Simulation summary

Crystal, Space group, System, Theory, Result
Cu6MnNi5, Immm, -, r²SCAN+rVV10, calculated E_gap 0.00 eV
Sn5C4O, Immm, +3% biaxial strain in the (001) plane, r²SCAN, a 3.525 Å; lattice constant b 4.848 Å; c-axis lattice parameter 16.97 Å; crystal density 7.534 g/cm3; mean nearest-neighbour (NN) spacing 2.381 Å; shortest C–neighbor distance in the first coordination shell 2.350 Å